r²SCAN with semicore states gives a Ga atom (bonded to 5 O at 1.90 to 2.02 Å) in amorphous InGaZnO<sub>4</sub> quenched at 3 K/ps (quenched structure 8, no defects) (remark: such values missed their lab check; a learned potential made the glass) a quadrupole coupling C_Q of ⁷¹Ga of 11.1 MHz.